Simulation summary

AlAgLi2N2 [Pmn2_1]
functional: GGA-PBE
formation energy per atom: -0.41 eV atom⁻¹

GeBiSbTe4 [R3m], sheet, 1-layer slab
functional: PET-OMAD-S (machine-learned potential)
remark: doubtful: it includes the strain energy of another functional's geometry
formation energy per atom: -0.11 eV atom⁻¹